{"formula": "mercury telluride", "sg": "Pm3̄n, cubic", "xc": "r2SCAN", "magnetic moment [μB/atom]": 0.0}
{"formula": "MoMn₂CoO₆", "sg": "R3, rhombohedral", "xc": "r²SCAN+U", "magnetic moment [μB/atom]": 0.0}
{"formula": "Nb2Se3S", "sg": "P3m1", "xc": "r²SCAN+rVV10", "remark": "the magnetic order is undecided", "magnetic moment [μB/atom]": 0.3}
{"formula": "CuCaGe", "sg": "P6₃/mmc, hexagonal", "xc": "r2SCAN", "magnetic moment [μB/atom]": 0.1}
{"formula": "AgTlS", "sg": "Pnma, orthorhombic", "xc": "PBE", "magnetic moment [μB/atom]": 0.0}
{"formula": "NbNaB₄", "sg": "Immm, orthorhombic", "xc": "PBE", "magnetic moment [μB/atom]": 0.0}
{"formula": "Cd₂PtEu", "sg": "Cmcm, orthorhombic", "xc": "r2SCAN", "magnetic moment [μB/atom]": 0.0}
{"formula": "CrLa₂O₂Cl₄", "sg": "P1̄, triclinic", "xc": "r²SCAN+U", "magnetic moment [μB/atom]": 0.0}
{"formula": "ScAuIn", "sg": "P-62m", "xc": "r2SCAN", "magnetic moment [μB/atom]": 0.0}
{"formula": "β-MgCl2", "sg": "P-3m1", "xc": "vdW-DF3-opt2", "magnetic moment [μB/atom]": 0.0}
{"formula": "Zr₂BS MAX phase", "xc": "PBE", "magnetic moment [μB/atom]": 0.0}
{"formula": "Ca₂SBr₂", "sg": "P6₃/mmc, hexagonal", "xc": "r²SCAN+rVV10", "magnetic moment [μB/atom]": 0.0}
{"formula": "FeMnF₆", "sg": "C2/c, monoclinic", "xc": "r2SCAN", "magnetic moment [μB/atom]": 0.0}
{"formula": "BiAuSb", "sg": "C2, monoclinic", "xc": "r2SCAN", "magnetic moment [μB/atom]": 0.0}
{"formula": "OsTc₂C", "sg": "P6̄m2, hexagonal", "xc": "PBE", "magnetic moment [μB/atom]": 0.0}
{"formula": "IrScYLi", "sg": "P4/nmm, tetragonal", "xc": "r2SCAN", "magnetic moment [μB/atom]": 0.0}
{"formula": "Cs₂TeOF₄", "sg": "Cmcm, orthorhombic", "xc": "PBE", "magnetic moment [μB/atom]": 0.0}
{"formula": "Co2SbO6", "sg": "P-31m", "xc": "r²SCAN+U", "magnetic moment [μB/atom]": 0.0}
{"formula": "PbThO3", "sg": "P21/m", "xc": "r2SCAN", "magnetic moment [μB/atom]": 0.0}
{"formula": "Tl₄RbF₅", "sg": "I4/m, tetragonal", "xc": "r²SCAN+rVV10", "magnetic moment [μB/atom]": 0.0}
{"formula": "BeLi₂C", "sg": "P6₃/mmc, hexagonal", "xc": "r²SCAN+rVV10", "magnetic moment [μB/atom]": 0.0}
{"formula": "Ti3NbC2", "sg": "R-3m", "xc": "r2SCAN", "magnetic moment [μB/atom]": 0.1}
{"formula": "MnCoAs", "sg": "Pnma", "xc": "r2SCAN", "magnetic moment [μB/atom]": 0.0}
{"formula": "cubic perovskite CaKH₃", "xc": "r2SCAN", "magnetic moment [μB/atom]": 0.0}
{"formula": "Be₂BaSi₂O₇", "sg": "Fmm2, orthorhombic", "xc": "r2SCAN", "magnetic moment [μB/atom]": 0.0}
{"formula": "Zr2BeCdAl2", "sg": "Cmcm", "xc": "PBE", "magnetic moment [μB/atom]": 0.0}
{"formula": "SnCo₅Fe₂Mn₂", "sg": "R3̄m, rhombohedral", "xc": "PBE", "magnetic moment [μB/atom]": 1.9}
{"formula": "Fe₂MnMgAs₂", "sg": "P4mm, tetragonal", "xc": "r2SCAN", "magnetic moment [μB/atom]": 0.2}
{"formula": "Nb₄SiSb₂", "sg": "I4/mcm, tetragonal", "xc": "r²SCAN+rVV10", "magnetic moment [μB/atom]": 0.0}
{"formula": "Fe₂YO₄", "sg": "R3̄m, rhombohedral", "xc": "r²SCAN+rVV10", "magnetic moment [μB/atom]": 0.0}
{"formula": "Fe₂RbF₆", "sg": "Imma, orthorhombic", "xc": "r2SCAN", "remark": "the magnetic order is undecided", "magnetic moment [μB/atom]": 0.5}
{"formula": "Ac₃La₂Te₃", "sg": "P6₃/mcm, hexagonal", "xc": "r²SCAN+rVV10", "magnetic moment [μB/atom]": 0.0}